DFT results

Cd₂Pb₃S₃Te₂ (R3m), -1.5% strain applied along the [11̄00] axis by DFT (r2SCAN) -> volume 26.9 Å³/atom
ScPS₄ (P1̄) by PET-OMAD-S+D3(BJ) (machine-learned potential) -> volume 19.8 Å³/atom
AlCu₂Zr₅ (I4/mmm) by DFT-PBEsol -> volume 18.4 Å³/atom
VCa₂O₄ (Pbam), ferromagnetic (010) planes stacked antiferromagnetically by DFT (r2SCAN) -> volume 12.0 Å³/atom
1T-ZrTe₂ (P3̄m1) by rev-vdW-DF2 -> volume 29.9 Å³/atom
Al₅Cu₄Ir (C2/m) by DFT-PBEsol -> volume 13.9 Å³/atom
Al₂Au₅Ca₂ (P4/mmm), ε_biax = +1% in the (100) plane by BLYP -> volume 22.5 Å³/atom
NbCr2MnO8 (Cm) by DFT (r2SCAN) -> volume 11.6 Å³/atom